Calculated properties

1. freestanding (101)-oriented Hf₀.₅Zr₀.₅O₂ thin film 8 cation layers thick, cut from the ferroelectric orthorhombic Pca2_1 phase, polar axis c, Hf and Zr in alternate planes, with 1 × (O replaced by NH) on each face per 37 Å² cell: LDA on r²SCAN+rVV10 geometries (remark: not checked against measurements; includes the effect of the field from its faces' net charge) area-normalized excess energy ΔE/2A (average of both faces, relative to the crystal and free NH₃ and H₂O at 0 K) 2.426 J m⁻², E_rel w.r.t. bulk monoclinic P21/c, NH₃(g) and H₂O(g) at 0 K 740.0 meV per cation, ΔE_rxn of the bare slab with NH₃, evolving H₂O, per O exchanged for NH (negative if exothermic) 0.851 eV
2. a free-standing (101) film of 6 cation layers cut from polar orthorhombic (Pca21) HfO2, polar axis c, bare: one-shot HSE06 on r²SCAN+rVV10 orbitals and geometries (remark: not checked against measurements; includes the effect of the field from its faces' net charge; it may have no barrier to the lower form; only metastable) surface excess energy per unit area relative to the parent crystal, averaged over both sides 1.933 J m⁻², ΔE_tot w.r.t. the bulk P21/c phase 803.7 meV per cation
3. freestanding (111)-oriented ZrO₂ thin film 5 cation layers thick, cut from the ferroelectric orthorhombic Pca2_1 phase, polar axis c, at +1.5% biaxial strain, bare: r²SCAN on r²SCAN+rVV10 geometries (remark: not checked against measurements; includes the effect of the field from its faces' net charge) (E_slab − N·E_bulk)/(2A), with E_bulk at the same strain as the slab 1.383 J m⁻², energy difference ΔE relative to the undeformed monoclinic (P21/c) bulk crystal 467.6 meV per cation